Calculations on the etch step (*O)4Si + HF(g) → (*O)3SiF + *OH (HF breaking the Si-O back bond) on bare α-quartz SiO2(0001), closed by siloxane bridges (1.44 nm^2 surface supercell) with transition-state theory on HSE06-D3(BJ)//r²SCAN+rVV10 (remark: r2SCAN+rVV10 missed its lab check on barriers; a higher saddle may lie on the way) yield a log10 r (r in s⁻¹ per free site) from the gas phase at 1 Torr, 25 °C of -27.3, a log10 r (r in s⁻¹ per free site) from the gas phase at 1 Torr, 250 °C of -14.7, a log10 r (r in s⁻¹ per free site) from the gas phase at 1 Torr, 600 °C of -8.0, a base-10 logarithm of the forward rate constant in s⁻¹ at 25 °C, with the adsorbed state as the initial state of -21.5 and a base-10 logarithm of the forward rate constant in s⁻¹ at 250 °C, with the adsorbed state as the initial state of -7.6.

Calculations on the gas-phase reaction La(NiPr2)3 → La(NiPr2)2 + NiPr2 with PBE0-D3(BJ) yield a R(La-N_LG) in the reactant, LG = leaving group of 2.326 Å, a total Mayer-Wiberg bond order to the leaving ligand of 0.83, a relaxed stretching force constant of the bond being broken of 155 N/m, a sum of Bader atomic charges over the leaving ligand in the reactant of -0.68 e and an electronic bond dissociation energy without fragment relaxation of 369 kJ mol⁻¹.

With ωB97M-V/C-PCM//B3LYP-D4, we obtain for the combined attack of H$_{3}$PO$_{4}$ and H$_{3}$O⁺ on a Si(OH)F$_{2}$-OSiH$_{3}$ cluster representing SiO$_{2}$ with Si–O bond rupture in aqueous medium (extra explicit H2O: 3, etchant: 1 mol/L, preassociated, mechanism: associative) (remark: this method missed its lab check) a Gibbs free energy barrier at 25 °C (largest rise from the reactants or any preceding minimum) of 69.4 kJ mol⁻¹ and a base-10 logarithm of the per-bond Eyring rate in s⁻¹ at 25 °C and a pre-associated etchant concentration of 1 mol L⁻¹ of 0.6.

Calculations on the aqueous [Cu(H$_{2}$PO$_{4}$)(H$_{2}$O)$_{3}$] complex (roughly tetrahedral, singlet, ligand bound by 1 phosphoryl O, protonated at phosphoryl O ×2; ligand, in any protonation state: phosphate) with ωB97M-V/SMD//B3LYP-D4 with no outer waters yield an E$_{HOMO}$ of -8.241 eV, a LUMO level (possibly a diffuse orbital) of 0.514 eV, an implicit-solvent free energy of solvation of -140.4 kJ mol⁻¹ and a μ of 10.07 D.

With PBEsol, we obtain for Fe_6/graphene (unreacted with the surface) (remark: the same calculation in r2SCAN+rVV10 missed its lab check) an energy of the heaped or upright form less the flat-lying form of -1.84 eV.

Calculations on reacted SF4 (split into F3S (on Ir) and F (on Ir)) on pristine iridium (111) substrate (at a coverage of 0.98/nm²) with r²SCAN on r²SCAN+rVV10 geometries (remark: other products may be lower) yield a work function of the adsorbate-covered surface of 6.34 eV.

Calculations on an O vacancy (charge 0; 5.7 Å into the orthorhombic Hf0.5Zr0.5O2 from the interface; nearest its centre are Hf at 2.0 Å, Zr at 2.1 Å and Hf at 2.1 Å) in a stack of o-Hf$_{0.5}$Zr$_{0.5}$O$_{2}$(100) on a-SiO$_{2}$ with PBEsol on HSE06 geometries (remark: atoms' shifts narrowly missed their lab check; one small model of the interface; the alloy is an ordered stand-in) yield an initial-state shift in the 4f binding energy of one hafnium atom caused by the defect centered 2.0 Å away of 0.17 eV, an initial-state shift in the 3d binding energy of one zirconium atom caused by the defect centered 2.1 Å away of -0.25 eV, an initial-state shift in the 4f binding energy of one hafnium atom caused by the defect centered 2.1 Å away of -0.16 eV, an initial-state shift in the 1s binding energy of one oxygen atom caused by the defect centered 2.5 Å away of 0.14 eV, a defect-induced ΔE$_{B}$(O 1s) (initial state, one atom 2.7 Å from the defect center, lower of 2 distinct values there) of 0.06 eV and a defect-induced initial-state O 1s binding-energy shift for one atom 2.7 Å from the defect center (higher-valued of 2 site types at that distance) of 0.14 eV.

With r²SCAN+rVV10, we obtain for the reaction P-O + H2O → P-OH + H-O of one molecule with one P-O bond in borophosphosilicate glass (Si$_{28}$B$_{6}$P$_{4}$O$_{75}$, B:P:Si = 3:2:14) (one typical scissile bond of 1.57 Å, first coordination shell of the attacked P: 4 O, of the leaving O: 1 P and 1 Si subtending 127°) (remark: not checked against measurements; the glass is a bond-switching model; other bonds change too) a pre-reactive complex energy relative to the separated reactants (free molecule and empty glass) of -0.43 eV.

With rev-vdW-DF2, we obtain for a 4-layer stack of BN in Ab Bc Cb Ac stacking (stacking order: bottom → top, anions: uppercase) (remark: not checked against measurements) a valence band edge E$_{v}$ relative to the vacuum above the top surface of -6.038 eV and a CB edge position vs. top vacuum level of -1.920 eV.

With B2GP-PLYP-D3(BJ)//ωB97X-D3(BJ), we obtain for the gas-phase dissociative ionization e⁻ + GaH2(OEt) → GaH(OEt)⁺ + H + 2 e⁻ (remark: not checked against measurements) a thermochemical threshold at 0 K of 10.16 eV.

Calculations on an H atom (neighbours Ga at 1.71 Å (which has 4 O), Zn at 1.72 Å (3 O); nearest O at 2.65 and 2.73 Å) at an O vacancy holding one H (charge +1; as H on metal; the missing O was bonded to 1 In, 1 Ga and 1 Zn; nearest metals Zn at 1.7 Å, Ga at 2.0 Å, In at 2.6 Å, Ga at 3.1 Å and Ga at 3.2 Å) in amorphous In-Ga-Zn oxide (In:Ga:Zn = 1:3:2) with HSE06 on r²SCAN geometries (remark: such values missed their lab check, which had only other elements; a learned potential made the glass) yield a NQCC C_Q for ²H of 0.069 MHz and an EFG asymmetry parameter η of 0.31.

With r²SCAN, we obtain for an In atom (bonded to 5 O; 2.70 Å from the defect) at interstitial H (charge -1; as H on metal; nearest metals Ga at 1.6 Å, Ga at 2.5 Å, In at 2.7 Å, Ga at 3.2 Å and Ga at 3.8 Å) in amorphous InGaZnO4 of low density (5.24 g/cm³) (remark: not checked against measurements; a learned potential made the glass; usually not the lowest form at this charge; without the cell's charged background, about 0.2 eV higher per unit of positive charge; with the core hole its sign may differ) an In 1s binding energy shift in the initial-state approximation, relative to the In mean in the pristine film of -0.05 eV and an In 1s binding energy shift in the initial-state approximation, relative to the same atom without the defect of -0.02 eV.

Calculations on aqueous [Cu(C2H4NO2)(OH)(H2O)2] (square pyramidal, doublet, ligand bound by 1 amine N and 1 carboxyl O; ligand, in any protonation state: glycinate) with ωB97M-V/SMD//B3LYP-D4 with 12 explicit outer waters yield a combined IAO charge of all outer-sphere H2O molecules of -0.12 e.

With r²SCAN, we obtain for an O atom (bonded to 3 In; 3.52 Å from the defect) at an O vacancy (charge 0; the missing O was bonded to 3 In; nearest metals In at 1.9 Å, In at 2.0 Å, In at 2.3 Å, In at 3.5 Å and In at 3.8 Å) in a-In–Ga–Zn–O with cation ratio In:Ga:Zn = 10:1:1 (remark: such values missed their lab check; a learned potential made the glass; it may ionize in a larger cell) a NQCC C_Q for ¹⁷O of 5.24 MHz and an EFG asymmetry parameter η of 0.42.

With scalar-relativistic r²SCAN, we obtain for an isolated pair of neutral Ti and Ni atoms (lowest electronic state found, positive if the Ni end is positive) a dipole moment at R = 0.5 Å of -1.08 D, a dipole moment at R = 0.6 Å of -3.07 D, a dipole moment at R = 0.7 Å of -3.79 D, a dipole moment at R = 0.8 Å of -4.18 D, a dipole moment at R = 0.9 Å of -3.65 D and a dipole moment at R = 1 Å of -3.88 D.

Calculations on wurtzite AlN with Zn on 16.7% of the cation sites and Zr on 16.7% of the cation sites ((0001) film at -3% biaxial strain, one quasi-random Al32Zn8Zr8N48 cell) with LDA (remark: not checked against measurements) yield an a-axis lattice constant of 3.104 Å and a unit-cell edge c of 5.152 Å.

With r²SCAN, we obtain for the (20$\bar{2}$1) twin boundary in WC-type MoP a radius of the largest empty sphere, measured to the nearest atom center of 2.15 Å.

Calculations on a 4-layer stack of GaSe in AbbA BccB AbbA BccB stacking (stacking order: bottom → top, anions: uppercase) with r²SCAN+rVV10 (remark: not checked against measurements) yield a layer-projected weight of the conduction band minimum (CBM) on layer 1 from the bottom of 20 %, a layer-projected weight of the conduction band minimum (CBM) on layer 2 from the bottom of 32 %, a layer-projected weight of the conduction band minimum (CBM) on layer 3 from the bottom of 31 % and a layer-projected weight of the conduction band minimum (CBM) on layer 4 from the bottom of 18 %.

With ωB97M-V//ωB97X-D3(BJ), we obtain for the gas-phase dissociative electron attachment e⁻ + Al(dmae) → Al + dmae⁻ (dmae: 2-dimethylaminoethoxo) (remark: not checked against measurements) a thermochemical threshold at 0 K of 3.59 eV.

Calculations on interstitial Mg (Mg$_\text{i}$) in orthorhombic tantalum(V) nitride with HSE06 yield a distance between Mg and its nearest neighbor N in the +2 charge state of 2.24 Å.

With HISS, we obtain for interstitial Mo (Mo$_\text{i}$) in baddeleyite-type hafnium oxide (total spin moment of 2 μB in the +2 charge state and 1 μB in the +1 charge state, with a metastable structure in the +1 charge state) (remark: this method missed its lab check) a (2+/1+) thermodynamic transition level above the valence band edge of 4.31 eV and a (2+/1+) thermodynamic transition level below the conduction band edge of 2.26 eV.

Calculations on the gas-phase dissociation BCl2(OH2)⁺ → BCl(OH2) + Cl⁺ with ωB97M-V//ωB97X-D3(BJ) (remark: not checked against measurements; a ligand is only loosely held, with no true bond) yield a ΔE$_{diss}$(0 K) of 11.05 eV.

With r²SCAN+rVV10, we obtain for polar orthorhombic (Pca21) Hf0.5Zr0.5O2 with Sc on 6.25% of the cation sites and compensating vacancies on 1.56% of the O sites ((001) film at -1% biaxial strain, one quasi-random Hf15Zr15Sc2O63 cell) an average Bader charge of Sc of 2.11 e, an average Bader charge of Hf of 2.72 e, an average Bader charge of Zr of 2.69 e and an average Bader charge of O of -1.36 e.

With r²SCAN+rVV10, we obtain for the etch step HF(g) → F (on 1 In) + H (on 1 As) (HF splitting its H-F bond, starting over In and As) on pristine In$_{0.5}$Ga$_{0.5}$As(110) (supercell cross-section 1.46 nm²) (remark: its k-points omit Γ, so the gap may be too wide; the alloy is an ordered stand-in) a slab valence band maximum (VBM) including surface states, relative to vacuum, before reaction of -5.39 eV and an energy of the lowest unoccupied state of the initial slab, referenced to vacuum of -3.75 eV.